Computed values

crystal; space group; system; method; S nearest-neighbour distance at the dislocation core (q = 0) [Å]; Löwdin Q(S), core site, charge state 0 [e]; distance of the lowest-energy site from the dislocation core centre, charge state 0 [Å]; excess Voronoi volume, in the undecorated dislocation core, of the lowest-energy site for defect charge 0 [%]
ZnTe; F4̄3m; S_Te substitutional defect at a 30° Shockley partial with Zn core, Burgers vector 1/6⟨112⟩, line along ⟨110⟩, glide plane (111), core structure: glide set, unreconstructed, one defect per 17.3 Å of line; r2SCAN meta-GGA; 2.29; -1.07; 2.7; -1.9